Simulation summary

| Formula | Symmetry | System | Method | Remark | Result |
|---|---|---|---|---|---|
| Rb<sub>2</sub>Tl<sub>2</sub>PdO<sub>6</sub> | C2/m, #12 | T = 300 K | r2SCAN | - | median free path (heat carriers) 23 nm; median speed (heat carriers) 2.2 km/s; median lifetime (heat carriers) 10 ps |
| Cr3Sn2Se8 | C2/m | at 300 K | r2SCAN | metallic, and in good metals electrons carry most of the heat; the lattice part leaves out scattering by electrons, so may be too high | lattice thermal conductivity within one 100 nm grain (a) 1.4 W/(m K); lattice thermal conductivity within one 100 nm grain (b) 2.0 W/(m K); lattice thermal conductivity within one 100 nm grain (c) 1.0 W/(m K) |
| orthorhombic perovskite NaCoF<sub>3</sub> | - | - | r2SCAN+U and HSE06 | - | highest polar longitudinal frequency 524 cm-1 |
| Sr<sub>8</sub>PtSi<sub>2</sub>O<sub>14</sub> | C2, #5 | hole transport | r2SCAN+SOC | The holes are so heavy that they may hop rather than move in bands, which the calculation assumes | Seebeck coefficient at 600 K (doping 1e+18 per cm³) 738 μV/K; Seebeck coefficient at 600 K (doping 1e+19 per cm³) 539 μV/K; Seebeck coefficient at 600 K (doping 1e+20 per cm³) 340 μV/K; Seebeck coefficient at 600 K (doping 1e+21 per cm³) 126 μV/K |
| MnIn<sub>2</sub>Se<sub>2</sub>S<sub>2</sub> | C2, #5 | - | r2SCAN+rVV10 and PBEsol+U | signs depend on the cell's orientation | piezoelectric stress coefficient (e14) 0.05 C/m²; piezoelectric stress coefficient (e16) -0.21 C/m²; piezoelectric stress coefficient (e21) -0.32 C/m²; piezoelectric stress coefficient (e22) -0.02 C/m²; piezoelectric stress coefficient (e23) 0.23 C/m²; piezoelectric stress coefficient (e25) 0.03 C/m² |
| ordered In<sub>0.25</sub>Al<sub>0.75</sub>Te | P6<sub>3</sub>mc, #186 | T = 300 K | r2SCAN+rVV10 | - | cubic forces at classical thermal displacements percent of harmonic 18; four phonon percent of heat carrying phonons scattering 14; tunnelling percent of conductivity 0.00 |
| Ruddlesden–Popper Nd<sub>2</sub>Ti<sub>2</sub>O<sub>5</sub>S<sub>2</sub> | - | T = 300 K | r2SCAN | - | median speed (heat carriers along the best direction) 2.7 km/s; median lifetime (heat carriers along the best direction) 4.3 ps |
| Ge<sub>2</sub>SbSe<sub>3</sub> | P2<sub>1</sub>/m, #11 | T = 300 K | r2SCAN+rVV10 | metallic, and in good metals electrons carry most of the heat; the lattice part leaves out scattering by electrons, so may be too high | lattice thermal conductivity (a) 0.74 W/(m K); lattice thermal conductivity (b) 3.8 W/(m K); lattice thermal conductivity (c) 0.69 W/(m K) |
| Bi<sub>2</sub>TeS<sub>2</sub> | R3m, #160 | - | r2SCAN and r2SCAN+rVV10 | signs depend on the cell's orientation | ions' part of the Pockels coefficient (r33) -6.14 pm/V; ions' part of the Pockels coefficient (r51) -1.22 pm/V; ions' part of the Pockels coefficient (r22) 2.61 pm/V; ions' part of the Pockels coefficient (r13) 0.97 pm/V |
| CoAs2 | P21/c | at 600 K | r2SCAN | - | cubic forces at classical thermal displacements percent of harmonic 18; four phonon percent of heat carrying phonons scattering 9; tunnelling percent of conductivity 2 |
| ordered PtSe<sub>0.25</sub>S<sub>0.75</sub> | P-4m2, #115 | - | r2SCAN | - | rms displacement at 298 K (Pt, c) 0.055 Å; rms displacement at 298 K (Pt, perpendicular to c) 0.079 Å; rms displacement at 298 K (Se, c) 0.053 Å; rms displacement at 298 K (Se, perpendicular to c) 0.075 Å; rms displacement at 298 K (S, c) 0.054 Å; rms displacement at 298 K (S, perpendicular to c) 0.075 Å |
| TeSe<sub>2</sub> | R-3m, #166 | free carriers (electrons) | r2SCAN+SOC | The undoped crystal's own electrons and holes change the coefficient by 10 μV/K or more up to 10¹⁸ per cm³ at 300 K, up to 10¹⁹ at 600 K and up to 10²⁰ at 900 K, and the second set's often at heavier doping and lower temperature too. Those values hang on the gap, and on giving electrons and holes the same relaxation time. r2SCAN usually makes a gap too narrow. HSE06 gives these bands a gap of 0.32 eV | Seebeck coefficient at 600 K (doping 1e+18 per cm³) -66 μV/K; Seebeck coefficient at 600 K (doping 1e+19 per cm³) -130 μV/K; Seebeck coefficient at 600 K (doping 1e+20 per cm³) -89 μV/K |